{"compound": "beta-bismuth fluoride(100)", "system": "9.8 Å thick", "method": "DFT-PBE", "γ_surf [J/m^2]": 0.5}
{"compound": "2H-elemental silicon(0001)", "system": "12.7 Å film with H-terminated surfaces", "method": "DFT-PBE", "CBM depth below vacuum [eV]": 3.8}
{"compound": "NiFe", "system": "(101) film, about 10 Å thick ({111} on the underlying cubic axes), with Ru for the outermost Fe", "method": "DFT (r2SCAN)", "electronic density of states near the Fermi level (within about 0.2 eV) [states/eV per atom]": 0.634, "spin polarization around the Fermi energy [%]": -29.21, "highest spin moment of any atom [Bohr magnetons]": 3.014}
{"compound": "copper gallium disulfide (CuGaS2)", "space_group": "P3m1, #156", "system": "(11-20) facet, 3.8 Å thick", "method": "DFT-PBE", "CBM depth below vacuum [eV]": 3.6}
{"compound": "Li3PSeS3", "space_group": "Cm, #8", "method": "DFT (LDA)", "remark": "doubtful", "conduction-band effective mass [m₀]": 1.71}
{"compound": "TaRuCo2", "space_group": "P4/mmm", "system": "neutral Ru-on-Ta antisite, 32-atom cell, from the pure elements", "method": "DFT-PBEsol", "defect formation enthalpy ΔHf [eV]": 1.8}
{"compound": "rutile magnesium difluoride", "space_group": "P42/mnm, #136", "system": "neutral V_F, (001)-oriented, in-plane biaxial strain of +1.5%, supercell size 24 atoms", "measured": "undoped MgF2 (P42/mnm): band gap = 12.2 eV", "method": "HSE06@PBE", "theoretical maximum gap around the Fermi energy [eV]": 6.142, "theoretical HOMO-LUMO gap [eV]": 1.326, "net spin magnetization integrated over the cell [Bohr magnetons]": 1, "highest spin moment of any atom [Bohr magnetons]": 0.039}
{"compound": "Pt2GeSi", "space_group": "Pmma", "system": "neutral Si vacancy, 32-atom cell", "method": "DFT-PBEsol", "electronic density of states near the Fermi level (within about 0.4 eV) [states/eV per atom]": 0.198}
{"compound": "LiNiOS", "space_group": "R3m", "system": "(11-20) surface, 4.6 Å film", "method": "DFT-PBE", "γ_surf [J/m^2]": 0.8}
{"compound": "HfTiN2", "space_group": "P-3m1, #164", "method": "DFT-PBE", "electronic density of states near the Fermi level (within about 0.2 eV) [states/eV per atom]": 0.406, "Fermi-surface average of vF [10⁵ m/s]": 4.353}
{"compound": "BaSi6N8O", "space_group": "Cm, #8", "system": "Al_Si (next to 3 N and 1 O), 1 in every 12 substituted", "method": "DFT (LDA)", "remark": "doubtful", "net spin magnetization integrated over the cell [Bohr magnetons]": 0.208, "highest spin moment of any atom [Bohr magnetons]": 0.014}
{"compound": "NiCuZn2", "space_group": "Pmmm", "system": "(110) surface, 6.3 Å film", "method": "PET-OMat-S (machine-learned potential)", "γ_surf [J/m^2]": 1.2}
{"compound": "CdZnGeS4", "space_group": "Imma, #74", "method": "DFT-PBEsol", "theoretical band gap [eV]": 0.0}
{"compound": "TaVO5", "space_group": "Pnma, #62", "system": "Mo_Ta, 1 in every 4 substituted", "method": "DFT-PBEsol", "remark": "doubtful", "ΔE_sub [eV]": 3.4}
{"compound": "Cs3BrI2(100)", "space_group": "Cmmm, #65", "system": "9.4 Å thick", "method": "PBE0@PBE", "CBM depth below vacuum [eV]": 0.9}
{"compound": "Zn2AlCr3S8", "space_group": "R-3m, #166", "method": "DFT-PBE", "K0 [GPa]": 87}
{"compound": "trigonal elemental selenium", "space_group": "P3221, #154", "system": "P_Se, 3.7% P-doped", "method": "PBE+D3(BJ)", "unit-cell edge length a [angstrom]": 4.053, "length of lattice vector c [angstrom]": 5.056, "average bond length at the dopant site (2 nearest neighbors) [angstrom]": 2.324, "relative change in mean atomic volume [%]": -1.197}
{"compound": "carbon (C)", "system": "2D slab", "method": "hybrid DFT (HSE06)", "remark": "doubtful", "electron work function [eV]": 4.3}
{"compound": "BiSbAsPO8", "space_group": "Pm, #6", "method": "DFT-PBEsol", "conduction-band effective mass [m₀]": 0.88}
{"compound": "Bi2Sb2Se3Te3", "space_group": "R3m", "system": "As substituting for Te (site 2 of 3), 1 in 12", "method": "rVV10", "ΔE_sub [eV]": 0.8}
{"compound": "Ge3Si7", "space_group": "Cm, #8", "system": "neutral F_i, in the silicon-rich limit, using a cell of 30 atoms", "method": "DFT-PBE", "defect formation enthalpy ΔHf [eV]": -1.4}
{"compound": "hcp ruthenium metal(10-10)", "system": "11.6 Å thick", "method": "PET-OMat-S (machine-learned potential)", "γ_surf [J/m^2]": 2.8}
{"compound": "Cu5Al(100)", "space_group": "C2/m, #12", "system": "12.7 Å thick", "method": "DFT-PBE", "remark": "doubtful", "electronic density of states near the Fermi level (within about 0.2 eV) [states/eV per atom]": 0.292}
{"compound": "HfZr3Se4S4", "space_group": "C2, #5", "method": "DFT (LDA)", "formation energy per atom [eV per atom]": -1.4}